the reaction Ru(EtCp)(dmpd)* → Ru(EtCp)* + dmpd* on Ru(10-15) (dmpd: 2,4-dimethylpentadienyl) was studied in rev-vdW-DF2 (remark: the barrier may be far too high, as the path may not begin at the reactant's lowest pose), where its TS Ru···C distance (bond cleavage) equals 2.51 Å, its absolute value of the transition-state imaginary frequency, frozen slab equals 28 cm⁻¹, its total net Bader charge of the adsorbed species in the TS geometry equals -0.29 e and its zero-point energy correction to the forward activation energy equals -0.02 eV.
Within r²SCAN+rVV10, Ce-alloyed polar Pca2₁ HfO<sub>2</sub> with Ce on 6.25% of cation sites (coherently strained (001) film, 0% biaxial, disorder represented by one Hf<sub>30</sub>Ce<sub>2</sub>O<sub>64</sub> quasirandom cell, single ferroelectric domain, 1-axis long, 3-axis parallel to the fluorite-referenced polarization) (remark: not checked against measurements) is found to have an elastic constant C<sub>11</sub> of 394 GPa, an elastic constant C<sub>22</sub> of 408 GPa, an elastic constant C<sub>33</sub> of 397 GPa, an elastic constant C<sub>23</sub> of 137 GPa, an elastic constant C<sub>13</sub> of 120 GPa and an elastic constant C<sub>12</sub> of 157 GPa.
Within r²SCAN, a Zn atom (bonded to 4 O; 3.96 Å from the defect) at an O vacancy (charge +2; the missing O was bonded to 1 In and 2 Zn; nearest metals In at 2.2 Å, Zn at 2.4 Å, Zn at 2.5 Å, Ga at 2.7 Å and Ga at 2.8 Å) in amorphous InGaZnO4 (remark: such values missed their lab check; a learned potential made the glass) is found to have a zinc-67 quadrupolar coupling C_Q of 20.3 MHz and a quadrupole asymmetry parameter η of 0.79.
Within B3LYP-D4/C-PCM with no outer waters, [Ta(C<sub>5</sub>HF<sub>6</sub>O<sub>2</sub>)(OH)<sub>4</sub>] in water (distorted octahedral, singlet, ligand bound by 2 carbonyl O; ligand, in any protonation state: hexafluoroacetylacetonate) is found to have a maximum harmonic vibrational wavenumber of 3824 cm⁻¹.
Within GGA-PBEsol, the band of the C-C stretch of CH3 bonded to C (mixed with the skeletal bend at Zn bonded to C and two O; one mode per cell) at the reacting site after the step O-H* + ZnEt2 → O-ZnEt* + C2H6 on (-111) facet of monoclinic HfO<sub>2</sub> hydroxylated to 2.3 terminal and 2.3 bridging OH sites per nm² (1.3 nm² supercell) (remark: such values missed their lab check in r2SCAN+rVV10; the product may have lower forms) is found to have a vibrational frequency in the harmonic approximation of 1001 cm⁻¹.
Within DD-PBE0 on HSE06 geometries, a germanium-on-silicon substitution adjacent to an interstitial fluorine atom in α-quartz SiO<sub>2</sub> [#154] (charge 0, spin 1/2, about C1 symmetry, nucleus: Ge with 4 O at 1.72 to 1.97 Å and 1 F at 1.82 Å, part of the defect, 1.97 Å from the atom with the most spin) (remark: HSE06, which gave the structure, may spread the hole too far) is found to have an e²qQ/h of ⁷³Ge of -39.1 MHz and a Voronoi spin population of the atom of -0.012 electrons.
Within r²SCAN-D4//ωB97X-D3(BJ), dissociative electron capture by gaseous Cu(OH)<sub>2</sub> to form the Cu(OH)⁻ anion and neutral OH (remark: not checked against measurements; the double hybrid and the other functionals disagree) is found to have an E<sub>th</sub> (thermochemical, 0 K) of 2.28 eV.
SiI<sub>2</sub> adspecies on the Si-terminated (011) surface of IrSi (cell axes b < a < c) was studied in r²SCAN+rVV10//rev-vdW-DF2 (remark: the same calculation in rev-vdW-DF2 missed its lab check on binding energies), where its harmonic-oscillator adsorption free energy at 10 Pa, 200 °C equals -2.44 eV, its harmonic-oscillator adsorption free energy at 10 Pa, 300 °C equals -2.17 eV and its harmonic-oscillator adsorption free energy at 10 Pa, 400 °C equals -1.89 eV.
Within PBE0-D3(BJ), the gas-phase reaction Hf(NMe2)3(OEt) → Hf(NMe2)3 + OEt is found to have a R(Hf-O_LG) in the reactant, LG = leaving group of 1.931 Å, a total bond order to the leaving ligand (Wiberg-Mayer analysis) of 0.96, a relaxed force constant of the cleaved bond, before cleavage of 353 N/m, a total Bader charge of the departing ligand in the reactant complex of -0.68 e and a vertical electronic dissociation energy (unrelaxed fragments) of 517 kJ mol⁻¹.
One H2 molecule in Al<sub>2</sub>O<sub>3</sub> in the amorphous state (lowest-energy site in one cell, centered 2.61 Å from the nearest atom of the pristine glass, shortest contact H–O 2.32 Å) was studied in r²SCAN on r²SCAN+rVV10 geometries (remark: not checked against measurements; a learned potential made the glass), where its insertion energy (from the gas phase, negative when bound) equals 0.13 eV.
Within HISS, an interstitial tantalum atom in 4H-SiC (spin-polarized, total moment 1 μB at charge state +2 and 0 μB at charge state +1) (remark: such barriers missed their lab check, and real ones can be far lower) is found to have a Marcus barrier for electron capture in charge state +2 of 1.16 eV and a Marcus-theory energy barrier to hole capture, initial charge +1 of 1.96 eV.
Within PBEsol on HSE06 geometries, an N vacancy (charge 0; spin moment 1 μB; 3.3 Å into the amorphous Si3N4 from the interface; nearest its centre are Si at 1.5 Å, Si at 1.5 Å and Si at 1.8 Å) in a stack of Si<sub>3</sub>N<sub>4</sub>/Si(001) interface (remark: atoms' shifts narrowly missed their lab check; one small model of the interface) is found to have a defect-induced initial-state N 1s core-level shift for one atom 2.9 Å from the defect center of -0.03 eV, an initial-state N 1s core-level shift (CLS) in binding energy due to the defect for a single atom at 3.0 Å from its centre (3rd highest in value of 3 inequivalent sites there) of -0.20 eV, a defect-induced N 1s core-level binding energy shift (initial-state approximation, single atom at 3.0 Å from the defect centre, 2nd highest in value of 3 groups there) of -0.07 eV, an initial-state ΔBE(N 1s) due to the defect (single atom, highest ΔBE of 3 site types 3.0 Å from defect center) of 0.02 eV, a defect-induced initial-state N 1s core-level shift for one atom 3.1 Å from the defect center of 0.21 eV and a defect-induced Si 2p XPS binding energy shift in the initial-state approximation for the one atom of the lower-valued of 2 types located 3.4 Å from the center of the defect of 0.04 eV.